Computed values

At the r2SCAN+rVV10 shifted to the HSE06 gap level, Cs3NbCl7 (P4/mbm) shows a computed onset above band gap of 1.98 eV, an onset of direct absorption at 10 per μm of 4.43 eV, a direct absorption at 589 nm of 0.00 per μm and an efficiency of an ideal solar cell 0.5 μm thick by direct absorption of 0.8 %.

At the r2SCAN+rVV10 shifted to the HSE06 gap level, ZrBi2S5 (Cmcm) shows a computed onset above band gap of 0.39 eV, an onset of direct absorption at 10 per μm of 2.39 eV, a direct absorption at 589 nm of 0.16 per μm and an efficiency of an ideal solar cell 0.5 μm thick by direct absorption of 15.4 %.

At the r2SCAN shifted to the HSE06 gap level, Li2CaRhF8 (Cmmm) shows a computed onset above band gap of 0.79 eV, an onset of direct absorption at 10 per μm of 4.80 eV, a direct absorption at 589 nm of 0.00 per μm and an efficiency of an ideal solar cell 0.5 μm thick by direct absorption of 1.9 %.

At the r2SCAN shifted to the HSE06 gap level, Dy3NS3 (Pnma) (remark: 4f levels left out) shows a computed onset above band gap of 0.53 eV, an onset of direct absorption at 10 per μm of 3.48 eV, a direct absorption at 589 nm of 0.00 per μm and an efficiency of an ideal solar cell 0.5 μm thick by direct absorption of 6.8 %.

According to r2SCAN+rVV10 shifted to the HSE06 gap, TlK6Br8 (P-31m) has a computed onset above band gap of 0.02 eV, an onset of direct absorption at 10 per μm of 0.81 eV, a direct absorption at 589 nm of 2.8 per μm and an efficiency of an ideal solar cell 0.5 μm thick by direct absorption of 9.9 %.

According to r2SCAN+U shifted to the HSE06 gap, Fe4CaO6 (Cmcm) has a computed onset above band gap of 0.00 eV, an onset of direct absorption at 10 per μm of 1.57 eV, a direct absorption at 589 nm of 3.7 per μm and an efficiency of an ideal solar cell 0.5 μm thick by direct absorption of 29.0 %.

At the r2SCAN shifted to the HSE06 gap level, CoLiN (Pnma) shows a computed onset above band gap of 0.12 eV, an onset of direct absorption at 10 per μm of 1.27 eV, a direct absorption at 589 nm of 72 per μm and an efficiency of an ideal solar cell 0.5 μm thick by direct absorption of 28.9 %.

According to r2SCAN shifted to the HSE06 gap, Li2Hg(HF2)F4 (C2/m) has a computed onset above band gap of 0.04 eV, an onset of direct absorption at 10 per μm of 2.31 eV, a direct absorption at 589 nm of 0.00 per μm and an efficiency of an ideal solar cell 0.5 μm thick by direct absorption of 8.9 %.

At the r2SCAN+rVV10 shifted to the HSE06 gap level, Pu2FrCl6 (C2/m) shows a computed onset above band gap of 0.01 eV, an onset of direct absorption at 10 per μm of 0.64 eV and a direct absorption at 589 nm of 0.76 per μm.

At the r2SCAN+rVV10 shifted to the HSE06 gap level, Ba5In2P6 (Pbam) shows a computed onset above band gap of 0.70 eV, an onset of direct absorption at 10 per μm of 1.87 eV, a direct absorption at 589 nm of 19 per μm and an efficiency of an ideal solar cell 0.5 μm thick by direct absorption of 15.8 %.

At the r2SCAN shifted to the HSE06 gap level, PuRb2O4 (I4/mmm) shows a computed onset above band gap of 1.23 eV, an onset of direct absorption at 10 per μm of 3.79 eV, a direct absorption at 589 nm of 0.00 per μm and an efficiency of an ideal solar cell 0.5 μm thick by direct absorption of 0.4 %.

At the r2SCAN shifted to the HSE06 gap level, AcTcO4Br (C2/m) shows a computed onset above band gap of 0.05 eV, an onset of direct absorption at 10 per μm of 3.79 eV, a direct absorption at 589 nm of 0.19 per μm and an efficiency of an ideal solar cell 0.5 μm thick by direct absorption of 10.4 %.

At the r2SCAN+U shifted to the HSE06 gap level, CrGaAsO6 (P42nm) shows a computed onset above band gap of 0.04 eV, an onset of direct absorption at 10 per μm of 2.25 eV, a direct absorption at 589 nm of 3.1 per μm and an efficiency of an ideal solar cell 0.5 μm thick by direct absorption of 23.3 %.

According to r2SCAN shifted to the HSE06 gap with spin–orbit coupling, GaBi3Se6 (Cmc21) has a computed onset above band gap of 0.12 eV, an onset of direct absorption at 10 per μm of 1.33 eV, a direct absorption at 589 nm of 50 per μm and an efficiency of an ideal solar cell 0.5 μm thick by direct absorption of 28.9 %.

At the r2SCAN+U+rVV10 shifted to the HSE06 gap level, NiAgKCl6 (P312) shows a computed onset above band gap of 0.20 eV, an onset of direct absorption at 10 per μm of 1.91 eV, a direct absorption at 589 nm of 33 per μm and an efficiency of an ideal solar cell 0.5 μm thick by direct absorption of 23.9 %.

At the r2SCAN shifted to the HSE06 gap level, Bi2CaO4 (R3m) shows a computed onset above band gap of 0.62 eV, an onset of direct absorption at 10 per μm of 3.63 eV, a direct absorption at 589 nm of 0.00 per μm and an efficiency of an ideal solar cell 0.5 μm thick by direct absorption of 4.1 %.

At the r2SCAN+rVV10 shifted to the HSE06 gap level, YHo3Na4Se8 (R-3m) (remark: 4f levels left out) shows a computed onset above band gap of 0.97 eV, an onset of direct absorption at 10 per μm of 3.68 eV, a direct absorption at 589 nm of 0.00 per μm and an efficiency of an ideal solar cell 0.5 μm thick by direct absorption of 0.6 %.

According to r2SCAN shifted to the HSE06 gap, HgCaF6 (R-3) has a computed onset above band gap of 0.89 eV, an onset of direct absorption at 10 per μm of 3.42 eV, a direct absorption at 589 nm of 0.00 per μm and an efficiency of an ideal solar cell 0.5 μm thick by direct absorption of 1.5 %.

At the r2SCAN shifted to the HSE06 gap level, Na4GaRh3S8 (R-3m) shows a computed onset above band gap of 0.21 eV, an onset of direct absorption at 10 per μm of 2.77 eV, a direct absorption at 589 nm of 0.00 per μm and an efficiency of an ideal solar cell 0.5 μm thick by direct absorption of 13.7 %.

According to r2SCAN shifted to the HSE06 gap with spin–orbit coupling, YbHAt (P4/nmm) has a computed onset above band gap of 0.15 eV, an onset of direct absorption at 10 per μm of 2.25 eV, a direct absorption at 589 nm of 3.1 per μm and an efficiency of an ideal solar cell 0.5 μm thick by direct absorption of 19.9 %.

At the r2SCAN+rVV10 shifted to the HSE06 gap level, Hf2Ba3S7 (Cmmm) shows a computed onset above band gap of 0.89 eV, an onset of direct absorption at 10 per μm of 2.62 eV, a direct absorption at 589 nm of 0.70 per μm and an efficiency of an ideal solar cell 0.5 μm thick by direct absorption of 15.3 %.

According to r2SCAN+rVV10 shifted to the HSE06 gap, BiKTe2 (R-3m) has a computed onset above band gap of 0.25 eV, an onset of direct absorption at 10 per μm of 2.13 eV, a direct absorption at 589 nm of 7.5 per μm and an efficiency of an ideal solar cell 0.5 μm thick by direct absorption of 20.6 %.

At the r2SCAN shifted to the HSE06 gap level, AgSeO4 (Pnma) shows a computed onset above band gap of 0.11 eV, an onset of direct absorption at 10 per μm of 2.19 eV, a direct absorption at 589 nm of 0.00 per μm and an efficiency of an ideal solar cell 0.5 μm thick by direct absorption of 18.7 %.

At the r2SCAN+rVV10 shifted to the HSE06 gap level, MnZn4Te5 (Cm) shows a computed onset above band gap of 0.05 eV, an onset of direct absorption at 10 per μm of 3.14 eV, a direct absorption at 589 nm of 0.00 per μm and an efficiency of an ideal solar cell 0.5 μm thick by direct absorption of 11.7 %.

At the r2SCAN+rVV10 shifted to the HSE06 gap level, Li2USn3Se6 (C2/m) shows a computed onset above band gap of 0.28 eV, an onset of direct absorption at 10 per μm of 2.28 eV, a direct absorption at 589 nm of 1.9 per μm and an efficiency of an ideal solar cell 0.5 μm thick by direct absorption of 23.5 %.

According to r2SCAN+rVV10 shifted to the HSE06 gap, RbP7 (Pbcm) has a computed onset above band gap of 0.67 eV, an onset of direct absorption at 10 per μm of 3.13 eV, a direct absorption at 589 nm of 0.034 per μm and an efficiency of an ideal solar cell 0.5 μm thick by direct absorption of 9.1 %.

According to r2SCAN shifted to the HSE06 gap with spin–orbit coupling, CuTlPSe3 (P21/c) has a computed onset above band gap of 0.32 eV, an onset of direct absorption at 10 per μm of 2.70 eV, a direct absorption at 589 nm of 0.00 per μm and an efficiency of an ideal solar cell 0.5 μm thick by direct absorption of 12.5 %.

At the r2SCAN+U shifted to the HSE06 gap level, PaNiCd2O6 (C2/m) shows a computed onset above band gap of 0.20 eV, an onset of direct absorption at 10 per μm of 3.18 eV, a direct absorption at 589 nm of 0.00 per μm and an efficiency of an ideal solar cell 0.5 μm thick by direct absorption of 13.3 %.

At the r2SCAN shifted to the HSE06 gap level, Cs2Pa3NpO12 (R-3m) shows a computed onset above band gap of 0.93 eV, an onset of direct absorption at 10 per μm of 3.81 eV, a direct absorption at 589 nm of 0.00 per μm and an efficiency of an ideal solar cell 0.5 μm thick by direct absorption of 0.8 %.

At the r2SCAN shifted to the HSE06 gap level, CsNaOs2O8 (P-3m1) shows a computed onset above band gap of 0.00 eV, an onset of direct absorption at 10 per μm of 2.55 eV, a direct absorption at 589 nm of 3.9 per μm and an efficiency of an ideal solar cell 0.5 μm thick by direct absorption of 20.7 %.

According to r2SCAN+rVV10 shifted to the HSE06 gap, Cs2Cu2TiS4 (P42/mcm) has a computed onset above band gap of 0.48 eV, an onset of direct absorption at 10 per μm of 3.37 eV, a direct absorption at 589 nm of 0.00 per μm and an efficiency of an ideal solar cell 0.5 μm thick by direct absorption of 3.6 %.

According to r2SCAN+rVV10 shifted to the HSE06 gap, Tl3AsS4 (Pnma) has a computed onset above band gap of 0.40 eV, an onset of direct absorption at 10 per μm of 2.96 eV, a direct absorption at 589 nm of 0.00 per μm and an efficiency of an ideal solar cell 0.5 μm thick by direct absorption of 12.0 %.